DFT results

compound; symmetry; system; functional; remark; result
Ta3W2Mo; Cmmm; (010) surface plane, 6.8 Å thick film; r2SCAN; -; workfunction 4.79 eV
La7Bi2SbN2; I4/mmm; neutral point defect V_La (site 1 of 3), 24-atom supercell, referenced to the pure elements; LDA; doubtful: it includes the strain energy of another functional's geometry; E_f 1.01 eV
ScHfZr6; Amm2; neutral point defect Sc_Zr (site 2 of 4), 32-atom simulation cell; r2SCAN; -; mean density of states in a window of roughly ±0.4 eV centred on EF 0.871 states/eV per atom
Co2FeSi; Fm-3m; point defect Ni_Si, 1 out of 8; AM05; doubtful: it includes the strain energy of another functional's geometry; substitution energy E_sub 1.11 eV
Sc4Bi2O; I4/mmm; -; MACE-MPA-0 (machine-learned potential); -; "VRH shear modulus G 22.83 GPa; Hill Young's modulus EH 61.79 GPa; C11 101.8 GPa; C12 42.77 GPa; C13 53.23 GPa; C33 140.1 GPa"
HfTi3Pt6; Amm2; -; optPBE-vdW; doubtful: it includes the strain energy of another functional's geometry; formation enthalpy -0.97 eV per atom
V2GaC MAX phase; -; (10-10) surface plane, 10.0 Å thick film; r2SCAN; -; "avg. NN distance rNN 2.146 angstrom; distance between the top and bottom atomic planes of the slab 9.130 angstrom; minimum nearest-neighbour distance 1.944 angstrom"
SrTiSb2; R-3m; (11-20) surface, 4.1 Å film; HSE06; doubtful: this k-mesh is coarse for a metal; ionisation energy 4.43 eV
Sc2VO5; I-4; point defect Ga_V (4-fold site), 1 out of 5; HSE06; -; "calculated energy separation between the highest filled and lowest empty states 0.213 eV; net spin magnetic moment per cell 3 μ_B; maximum site-projected spin moment 0.646 μ_B"
InAl2AsSb2; Imm2; (010) surface plane, 19.4 Å thick film; HSE06; -; surface energy per unit area 0.60 J/m2
CaPtAs; P-6m2; -; r²SCAN+SOC; doubtful; mean density of states in a window of roughly ±0.4 eV centred on EF 0.452 states/eV per atom
NpB6; P4/mmm; -; r2SCAN; -; maximum site-projected spin moment 3.920 μ_B